- chlorinated monoclinic HfO2(-111) surface with 2.3 terminal and 6.9 bridging Cl atoms per nm², (dimethylamino)trimethylsilane adsorbed, 1.31 nm² periodic slab model: transition-state theory on optB88-vdW//r²SCAN+rVV10 (remark: not checked against measurements; includes the strain of a crowded layer) base-10 logarithm of the rate constant for desorption of the intact molecule in s⁻¹ at 150 °C 10.7, base-10 logarithm of the rate constant for desorption of the intact molecule in s⁻¹ at 250 °C 12.0, base-10 logarithm of the rate constant for desorption of the intact molecule in s⁻¹ at 350 °C 12.8
- amorphous TiO2 film surface with an areal OH density of 4.1/nm², tricarbonyl(trimethylenemethane)ruthenium adsorbed on a full inhibitor layer of butylphosphonic acid (bound by BuPO3H2 + OH* → PC4H10O3* + H2O; 3.4 per nm²), less one molecule per cell,, 1.46 nm² periodic slab model: transition-state theory on r²SCAN+rVV10 (remark: not checked against measurements; a better pose may have been missed; one patch of a glass that a learned potential made; the reference layer relaxed to a lower form; with estimated vibrations) base-10 logarithm of the rate constant for desorption of the intact molecule in s⁻¹ at 150 °C 12.4
- β-Si3N4(0001) surface with 6.0 Cl atoms and 6.0 NH groups per nm², (dimethylamino)trimethylsilane adsorbed, 1.50 nm² periodic slab model: transition-state theory on r²SCAN+rVV10 (remark: not checked against measurements) base-10 logarithm of the rate constant for desorption of the intact molecule in s⁻¹ at 150 °C 12.8
- bare Cu(111) surface, methoxo(methyl)bis(methylcyclopentadienyl)hafnium adsorbed on a full inhibitor layer of pyridine (bound by pyridine → C5H4N* + ½ H2; 4.7 per nm²), 1.48 nm² periodic slab model: transition-state theory on rev-vdW-DF2//r²SCAN+rVV10 (remark: not checked against measurements; with estimated vibrations) base-10 logarithm of the rate constant for desorption of the intact molecule in s⁻¹ at 150 °C 12.9
- amorphous SiO2 film surface with an areal OH density of 4.1/nm², bis(cyclopentadienyl)dimethylhafnium adsorbed on a full inhibitor layer of trimethoxy(propyl)silane (bound by Si(nPr)(OMe)3 + H* → SiC5H13O2* + CH4O; 2.8 per nm²), 1.45 nm² periodic slab model: transition-state theory on r²SCAN+rVV10 (remark: not checked against measurements; one patch of a glass that a learned potential made; the slab has a lower form; with estimated vibrations) base-10 logarithm of the rate constant for desorption of the intact molecule in s⁻¹ at 150 °C 12.1
- H-covered Co(0001) (1 ML, fcc sites), HfCl4 adsorbed, 0.84 nm² periodic slab model: transition-state theory on rev-vdW-DF2//r²SCAN+rVV10 (remark: not checked against measurements; another reaction may be faster) base-10 logarithm of the rate constant for desorption of the intact molecule in s⁻¹ at 150 °C 12.6
- bare Mo(110) surface, triethylaluminium adsorbed on a full inhibitor layer of butanethiol (bound by BuSH → C4H9S* + ½ H2; 5.9 per nm²), less one molecule per cell,, 1.54 nm² periodic slab model: transition-state theory on rev-vdW-DF2//r²SCAN+rVV10 (remark: not checked against measurements; with estimated vibrations) base-10 logarithm of the rate constant for desorption of the intact molecule in s⁻¹ at 150 °C 12.5
- pristine TiN(100), WF6 adsorbed on a full inhibitor layer of butanethiol (bound by BuSH → C4H9S* + ½ H2; 5.6 per nm²), 1.78 nm² periodic slab model: transition-state theory on rev-vdW-DF2//r²SCAN+rVV10 (remark: not checked against measurements; its electronic state is in doubt; the reference layer relaxed to a lower form; with estimated vibrations) base-10 logarithm of the rate constant for desorption of the intact molecule in s⁻¹ at 250 °C 12.9
- 4H-SiC(0001) with each outermost Si atom capped by a single OH, Mo(CO)6 adsorbed, 0.98 nm² periodic slab model: transition-state theory on ωB97M-V//r²SCAN+rVV10 (remark: not checked against measurements; on the hexagonally stacked one of this polytype's two terraces) base-10 logarithm of the rate constant for desorption of the intact molecule in s⁻¹ at 150 °C 12.7
- amorphous Al2O3 film surface with an areal OH density of 7.2/nm², bis(tert-butylimido)bis(dimethylamido)molybdenum adsorbed on a full inhibitor layer of butylphosphonic acid (bound by BuPO3H2 + OH* → PC4H10O3* + H2O; 5.4 per nm²), less one molecule per cell,, 1.11 nm² periodic slab model: transition-state theory on rev-vdW-DF2//r²SCAN+rVV10 (remark: not checked against measurements; crowded by its periodic images; one patch of a glass that a learned potential made; the reference layer relaxed to a lower form; the slab has a lower form; with estimated vibrations) base-10 logarithm of the rate constant for desorption of the intact molecule in s⁻¹ at 150 °C 11.8
- bare Ru(0001) surface, (2,4-dimethylpentadienyl)(ethylcyclopentadienyl)ruthenium adsorbed on a full inhibitor layer of 3-hexyne (bound by hexyne → C6H9* + ½ H2; 3.2 per nm²), 1.57 nm² periodic slab model: transition-state theory on optB88-vdW//r²SCAN+rVV10 (remark: not checked against measurements; with estimated vibrations) base-10 logarithm of the rate constant for desorption of the intact molecule in s⁻¹ at 150 °C 9.7, base-10 logarithm of the rate constant for desorption of the intact molecule in s⁻¹ at 250 °C 11.5, base-10 logarithm of the rate constant for desorption of the intact molecule in s⁻¹ at 350 °C 12.7
- hydroxylated monoclinic ZrO2(-111), with 4.5 bridging OH per nm², MoCl5 adsorbed on a full inhibitor layer of bis(dimethylamino)dimethylsilane (bound by SiMe2(NMe2)2 + H* → SiC4H12N* + C2H7N; 2.3 per nm²), 1.33 nm² cell: transition-state theory on HSE06-D3(BJ)//r²SCAN+rVV10 (remark: not checked against measurements; the reference layer relaxed to a lower form; with estimated vibrations) base-10 logarithm of the rate constant for desorption of the intact molecule in s⁻¹ at 250 °C 12.9
- bare W(110), bis(tert-butylimido)bis(dimethylamido)molybdenum adsorbed on a full inhibitor layer of acetylacetone (enol) (bound by Hacac → C5H7O2* + ½ H2; 2.7 per nm²), 1.48 nm² cell: transition-state theory on rev-vdW-DF2//r²SCAN+rVV10 (remark: not checked against measurements; with estimated vibrations) base-10 logarithm of the rate constant for desorption of the intact molecule in s⁻¹ at 150 °C 12.4